Computed values

When Sb3AsTe6 (#8) is calculated with r2SCAN+D4, the calculated EP at the smallest direct gap is 1.34 eV. We ran r²SCAN on zircon-type LuVO4 (I41/amd) and found that its density is 6.30 g/cm^3, its energy above the convex hull of competing phases is -195 meV per atom and its cohesive energy is 6.64 eV/atom. Experiment gives it a density of 6.266 g/cm³ (zircon-type, single crystal, 296 K, X-ray density, single-crystal X-ray diffraction). When Ag3NSeO3 (R3c) is calculated with HSE06, the calculated minimum direct energy gap is 1.97 eV and the calculated SOC-corrected band gap is 1.80 eV. We ran r2SCAN, with independent particles on Sr2PdGa (#160) and found that its imaginary part of the film's refractive index at 365 nm is 1.59 and its real part of the film's complex refractive index at 365 nm is 1.26. We ran r²SCAN on Sm6RuO12 (#148) and found that its density is 7.22 g/cm^3 and its energy above the convex hull of competing phases is 30 meV per atom. We ran r²SCAN on K3AuSi4 (#59) and found that its calculated minimum direct energy gap is 1.02 eV. We ran HSE06 on Ho2SiI2 (R-3m) and found that its density is 5.83 g/cm^3 and its energy above the convex hull of competing phases is -23 meV per atom. We ran Boltzmann equation in r2SCAN on W5N6 (#193) and found that its off-diagonal share of the lattice thermal conductivity at 300 K from r2SCAN Boltzmann transport is 1.38 % and its ⟨Γ/ω⟩ (phonon BTE, r2SCAN, 300 K) is 0.24 %. When Ba3Ir2O9 (#167) (temperature: 300, mass of: Ba, mass: 300.0) is calculated with Boltzmann equation in r2SCAN, with Ba's mass set to 300, the average phonon linewidth-to-frequency ratio at 300 K from the r2SCAN Boltzmann transport equation with the mass of one element modified is 2.05 %, the relative coherence contribution to the lattice thermal conductivity at 300 K (BTE, r2SCAN, one element's mass changed) is 10.96 %, the four-phonon contribution to the total scattering rate of heat-carrying phonons at 300 K with one element's mass modified (BTE, r2SCAN) is 14.2 % and the mean free path above which phonons carry half of the heat at 300 K (Boltzmann transport equation, r²SCAN, altered mass for one element) is 16.2 nm. When brownmillerite-type Sr2In2O5 is calculated with GGA-PBEsol, the net magnetization is 0.00 μB/atom. When SrGa4O7 (#15) is calculated with r2SCAN+rVV10, the enthalpy of formation is -2.34 eV/atom. When Cu2WTe4 (#121) is calculated with an optimally tuned hybrid (PBE-based), the tuned SR EXX fraction is 20.7 % and the quadratic spread of the Wannier function used to tune the functional is 3.81 Å².